Calculated properties

[HSE06 with spin-orbit coupling] Sb2Se [P-3m1]: E_inv (HSE06, negative for inverted bands) = -1.08 eV